Crystal	Case	Theory	Sc-N bond distance (bond to the leaving group) [Å]	Magnitude of the imaginary wavenumber [1/cm]
hydrolytic transition state of the Sc-N bond of cluster ScCl2(H2O)-NHSc(OH)2(H2O) (ScN model) in water	3 further explicit waters, in pure water, hydrolysis; at this point: Sc-N breaks and H transfer	B3LYP-D4/C-PCM	2.589	1112